Task: estimate the HSE06 result for Bi2NiO4 in P4/ncc.
Answer: net magnetization 0.00 Bohr magnetons per atom

Task: estimate the HSE06+D3 result for HgCdZn(SH)S2Cl in Pm.
Answer: net magnetization 0.00 Bohr magnetons per atom

Q: What does r²SCAN+rVV10 give for ordered Ge0.25Si0.75C in P-43m?
A: The net magnetization is 0.00 Bohr magnetons per atom.

Q: What does r²SCAN+D4 give for AlH3SiCO3 in R-3?
A: The net magnetization is 0.00 Bohr magnetons per atom.

Task: estimate the r2SCAN result for Mg7MnGa8Al8O32 in C2 (remark: the magnetic order is undecided).
Answer: net magnetization 0.09 Bohr magnetons per atom

Q: What does r2SCAN give for CaO in Cmcm?
A: The net magnetization is 0.00 Bohr magnetons per atom.

Q: What does PBEsol give for Zr6AgAu2 in Fmmm?
A: The net magnetization is 0.00 Bohr magnetons per atom.

Task: estimate the r²SCAN+rVV10 result for TiSb2 in I4/mcm.
Answer: net magnetization 0.00 Bohr magnetons per atom

Q: What does HSE06 give for Ba2SrIn2O6 in C2/m?
A: The net magnetization is 0.00 Bohr magnetons per atom.

Task: estimate the r2SCAN result for Ti2RuSn in F-43m.
Answer: net magnetization 0.50 Bohr magnetons per atom

Task: estimate the r2SCAN result for Li2Nb3Ga7O2 in Pmma.
Answer: net magnetization 0.00 Bohr magnetons per atom

Q: What does r²SCAN+rVV10 give for Pd7PtIn2Al2 in Pm?
A: The net magnetization is 0.00 Bohr magnetons per atom.

Q: What does r²SCAN+D4 give for NbTeCl in C2/m?
A: The net magnetization is 0.00 Bohr magnetons per atom.

Task: estimate the r2SCAN result for KLaAu2Sb2 in P63/mmc.
Answer: net magnetization 0.00 Bohr magnetons per atom

Task: estimate the r2SCAN result for TiAs in Fm-3m.
Answer: net magnetization 0.00 Bohr magnetons per atom

Task: estimate the r²SCAN+rVV10 result for LuInS2 in R-3m.
Answer: net magnetization 0.00 Bohr magnetons per atom

Q: What does r²SCAN+rVV10 give for InZr2AsTe2 in P-3m1?
A: The net magnetization is 0.00 Bohr magnetons per atom.

Q: What does r2SCAN give for MnTa3O6 in C2/m?
A: The net magnetization is 0.00 Bohr magnetons per atom.

Q: What does r2SCAN give for Zr6Pd7Al16 in Fm-3m?
A: The net magnetization is 0.00 Bohr magnetons per atom.

Task: estimate the r²SCAN+rVV10 result for Sr3GeSe3S in R3m.
Answer: net magnetization 0.00 Bohr magnetons per atom

Task: estimate the r2SCAN result for SrAl2ThO6 in Cmcm.
Answer: net magnetization 0.00 Bohr magnetons per atom

Task: estimate the r2SCAN result for KC2HO2N10·H2O in P21/c.
Answer: net magnetization 0.00 Bohr magnetons per atom

Q: What does r2SCAN give for Hf2ZrCN2 in P63/mmc?
A: The net magnetization is 0.00 Bohr magnetons per atom.

Task: estimate the r2SCAN result for Co15Ru15In2Al28 in P4/mmm.
Answer: net magnetization 0.00 Bohr magnetons per atom